r2SCAN ΔSCF on r2SCAN+rVV10 geometries gives a surface Hf atom (bonded to 5 F and O, and to Cl of the adsorbate; 1.7 Å below the adsorbate-free surface's top heavy atom) beside reacted SiCl4 (split into Cl3Si (on O) and Cl (on Hf)) on F-terminated amorphous HfO₂ (6.7 F nm⁻²) (coverage 0.84 per nm²) (remark: its lab check passed, but had no case like this; one small patch, and a learned potential made the glass; the surface is metastable, as it has a lower form; other products may be lower; less sure for a transition metal in a compound) a core-level Hf 4f7/2 binding-energy shift (relative to the substrate's own line) of 1.16 eV, an initial-state part of the Hf 4f7/2 shift (relative to the substrate's own line) of 0.63 eV and a final-state (screening) part of the Hf 4f7/2 shift (relative to the substrate's own line) of 0.53 eV.